First-principles data

With r2SCAN with the gap of HSE06, with independent particles, we obtain for LiCaMgAsTe [P3m1] a largest principal refractive index at 532 nm of 2.96.